DFT results

With r²SCAN, we obtain for BaCu2Se2 (space group #141) a static relative permittivity of 11.6. With PET-OMAD-S (machine-learned potential), we obtain for Ag3BiSe4 (space group P-43m) a K_0 of 53 GPa.